Calculated properties

Formula & Symmetry & Case & Method & Remark & Result \\
\hline
cubic diamond (C) & - & migration of the Bi_C–V_C pair, path: the lowest for long-range travel, charge -1 & r²SCAN & depends on the cell's size & diffusion barrier 10.46 eV \\
cubic MgO & Fm-3m & Cu-on-Mg substitution, charge 0, spin 1/2, about D4h symmetry, nucleus: Cu with 6 O at 2.03 to 2.16 Å, part of the defect and with the most spin & DD-PBE0 on HSE06 geometries & transition-metal guests' couplings missed their lab check; much of the isotropic part may be the PAW potential's error; the orbital term is left out, and may be large & copper-63 isotropic hyperfine parameter -247 MHz \\
bare GaAs(110) & - & Xe atom (no bond to the surface) of reacted XeF2 (split into Xe (with no bond to the surface), F (on Ga) and F (on As)), coverage 0.74 per nm² & HSE06 ΔSCF on r²SCAN+rVV10 geometries & its lab check passed, but had no case like this; other products may be lower & BE(Xe 3d5/2) relative to E_vac of the surface prior to adsorption (single-line experimental calibration) 675.14 eV \\
reaction MoCp(CO)2(NO)(g) + 7/2 O3(g) → Mo(s) + 4 CO2(g) + 3 CO(g) + 1/2 N2(g) + 5/2 H2O(g) & - & - & r²SCAN+rVV10//rev-vdW-DF2 & this method missed its lab check, putting depositions too far uphill & reaction energy (electronic) -26.33 eV; ΔG_rxn (200 °C, each gas at 1 bar) -30.10 eV; ΔG_rxn (300 °C, each gas at 1 bar) -30.88 eV; ΔG_rxn (400 °C, each gas at 1 bar) -31.65 eV \\
reactant complex of the gas-phase insertion Pt(MeCp)(CH3)3 + SiHCl → Pt(SiHClCH3)(MeCp)(CH3)2 & - & multiplicity = 1 & ωB97X-D3(BJ) & - & ΔS with respect to the free reactants at 298 K and 1 bar -198.1 J/(mol K); net Hirshfeld charge on the first reactant moiety 0.24 e \\
N_O near the Al2O3/GaN(0001) interface & - & 1.1 Å inside the a-Al2O3 layer, measured from interface 2 with the N-face (000-1) of GaN, site bonded to 3 Al atoms & r²SCAN & one site in one model; the same calculation in HSE06 missed its lab check & U_eff (q = 0) 1.54 eV \\
cubic Rh & Fm-3m & Ca diffusion via vacancies, on the Rh sublattice, in a pair with one Rh vacancy & r²SCAN & not checked against measurements & barrier to long-range 3D migration 1.80 eV; energy of the highest solute–vacancy exchange transition state above the lowest-energy solute–vacancy pair 0.33 eV; solute–vacancy binding energy (positive = attractive) 0.47 eV \\
gas-phase OA reaction Ir(hfac)(CO)2 + SiH2Cl2 ⟶ Ir(SiH2Cl)(hfac)Cl(CO)2 & - & hfac: hexafluoroacetylacetonate & ωB97X-D3(BJ) & - & S(products) − S(reactants) at 298 K and 1 bar -172.4 J/(mol K); ZPE contribution to the enthalpy of reaction 2.1 kJ mol⁻¹ \\